Calculated properties

SrCaGaTaO₆ [I4̄], +3.6% isotropic strain within the (001) plane | r2SCAN (remark: doubtful) | CBM effective mass 3.65 mₑ
CdCl2 [R-3m], +0.75% biaxial strain in the (0001) plane | PET-OMat-S+D3(BJ) (machine-learned potential) (remark: without LO-TO splitting) | highest phonon wavenumber at q = 0 (without LO–TO splitting) 221 1/cm
ScInO3 [R3c] | PBEsol | CBM effective mass 0.39 mₑ
W2MoSe9 [Cmmm] | PBE (remark: doubtful: it includes the strain energy of another functional's geometry) | enthalpy of formation 0.14 eV/atom
Ge₁₁Si [P3m1] | r2SCAN | mean atomic volume 22.6 Å^3/atom
SnGe2SeTe2 [P3m1], +5.4% shear strain between [0001] and [1-100] | PBEsol (remark: doubtful: the gap is so narrow that the bands may be crossed or inverted) | computed band gap Eg 0.13 eV
barium indium niobium oxide (Ba₄InNbO₈) [C2/m], +2% isotropic strain within the (100) plane | PBE | computed direct band gap 2.930 eV
BaSnZrNbO₆ [F4̄3m] | SevenNet-l3i5 (machine-learned potential) | enthalpy of formation -2.53 eV/atom
intermetallic NbAg [P4/mmm], -3% isotropic strain within the (001) plane | PBE | D(E) averaged from about 0.2 eV below to about 0.2 eV above EF 0.776 states/eV per atom | mean Fermi speed 6.079 10⁵ m/s
Ag₃LiCl₂Br₂ [R3̄m], at a pressure of 1 GPa | LDA | computed band gap Eg 1.00 eV
magnesium zinc oxide (Mg₂ZnO₃) [C2/m] | PBE | ρ 4.581 g cm⁻³ | nearest-neighbor distance averaged over all atoms 2.123 Å | a 5.245 Å | b lattice parameter 9.078 Å | c-axis lattice parameter 5.235 Å | lattice angle β of the conventional cell 109.6 degrees
CdZn₄S₃Se₂ [R3m] | optB88-vdW | hole effective mass (harmonic mean over directions) 0.358 mₑ
MoReS4, sheet | LDA | D(E) averaged from about 0.2 eV below to about 0.2 eV above EF 0.482 states/eV per atom
ZrSnHf₂Si₂O₁₂ [C2], uniaxial [010] strain of -1% | PBE (remark: doubtful) | hole effective mass (harmonic mean over directions) 3.073 mₑ
scandium indium gallium sulfide (Sc₂InGaS₆) [P6̄m2] | PBE | mean atomic volume 22.4 Å^3/atom
SiC2 [P-3m1] | non-SCC DFTB (tight binding) | min. optical phonon freq. at Γ (imag. as negative) 226.0 1/cm
YFe3GaBi [P-6m2] | PBEsol | mean atomic volume 17.1 Å^3/atom
sodium zinc arsenide (NaZnAs) [P4/nmm], +1.5% isotropic strain within the (001) plane | PBE | mean atomic volume 21.3 Å^3/atom
B4 MgSe, +4.5% biaxial (112̄0) strain at constant perpendicular cell length | HSE03 | computed direct band gap 2.983 eV [experimental value: unstrained MgSe (zincblende, F-43m): band gap = 4.0 eV]
intermetallic IrCo [R3̄m], -0.8% isotropic strain within the (112̄0) plane | PBE | computed band gap Eg 0.00 eV
Ti4O7Te [Pmm2] | HSEsol | computed direct band gap 0.852 eV
In₅BP₂As₄ [P1] | TPSS | mean atomic volume 26.2 Å^3/atom
gold indium oxide (AuInO₂) [P4mm] | PBE+D3(BJ) | D(E) averaged from about 0.2 eV below to about 0.2 eV above EF 0.600 states/eV per atom | mean Fermi speed 2.222 10⁵ m/s
In2NP [P3m1], +1.6% uniaxial strain along [1-100] | PBEsol | a 3.857 Å | c-axis lattice parameter 6.359 Å | ρ 5.632 g cm⁻³ | nearest-neighbor distance averaged over all atoms 2.266 Å | minimum first-shell distance around P 2.457 Å | longest P–neighbour distance in the first coordination sphere 2.551 Å
intermetallic SrCaCd₄Bi₄ [P2/m], +3% isotropic strain within the (001) plane | PBEsol | computed band gap Eg 0.00 eV
SnPbSi [Pm] | PBE | D(E) averaged from about 0.4 eV below to about 0.4 eV above EF 0.194 states/eV per atom
intermetallic Sr₂ZnBi₂ [Ibam] | PET-MAD-S 1.6 (machine-learned potential) | enthalpy of formation -0.87 eV/atom
CuAl₂O₄ spinel, cell parameters taken from CuCr₂O₄ | PBEsol | total magnetic moment per atom 0.14 μB/atom
molybdenum niobium vanadium sulfide (Mo₃Nb₂VS₁₂), 2D sheet, ε_biax = -1.5% in plane | GFN1-xTB (tight binding) | D(E) averaged from about 0.2 eV below to about 0.2 eV above EF 0.771 states/eV per atom | E_strain 3.575 meV per atom | average in-plane stress (tensile positive) -1.412 N/m
Ti4CN3 [C2/m], +0.8% uniaxial strain along [100] | PBEsol | a 9.999 Å | b lattice parameter 2.981 Å | c-axis lattice parameter 5.167 Å | ρ 5.377 g cm⁻³ | nearest-neighbor distance averaged over all atoms 2.107 Å | minimum first-shell distance around C 2.100 Å
In₂Ga₃P₄As [Imm2], -0.8% isotropic strain within the (010) plane | PBE | longest In–neighbour distance in the first coordination sphere 2.551 Å | strain perpendicular to the (010) plane 0.468 %
cadmium mercury sulfide (Cd₅HgS₆) [P3m1], [0001]–[112̄0] shear strain: +3.38% | LDA | CBM effective mass 0.07 mₑ